DFT results

Within PBE+U, VPtLiO<sub>4</sub> (Imma) is found to have an a-axis lattice constant of 5.984 angstrom, a lattice parameter b of 6.177 angstrom and a unit-cell parameter c of 8.693 angstrom.
Measurements on Ti (P63/mmc) find a = 2.95, c = 4.68 Å (cph) and a density of 4.5 g/cm³ (wire). α-Ti was studied in PBEsol, where its a-axis lattice constant equals 2.898 angstrom, its unit-cell parameter c equals 4.585 angstrom, its density equals 4.766 g/cm3 and its mean nearest-neighbour distance equals 2.838 angstrom.
In the lab, unstrained Si (α) shows a density of 2.33 g/cm³ (298 K). In the lab, unstrained Si (δ, hP4, P63/mmc) shows a = 3.8, c = 6.28 Å (metastable, decompressed from β-Si). Within PBEsol, hexagonal diamond Si (P6<sub>3</sub>/mmc) (-2.25% biaxial strain in the (0001) plane) is found to have an a-axis lattice constant of 3.740 angstrom, a unit-cell parameter c of 6.383 angstrom, a density of 2.413 g/cm3, a mean nearest-neighbour distance of 2.315 angstrom, a min. Si–1NN distance of 2.315 angstrom and a longest Si bond length in the first coordination shell of 2.358 angstrom.
VCuKN<sub>2</sub> (P-4m2) was studied in PBEsol, where its a-axis lattice constant equals 3.491 angstrom, its unit-cell parameter c equals 6.144 angstrom, its density equals 4.028 g/cm3 and its mean nearest-neighbour distance equals 2.133 angstrom.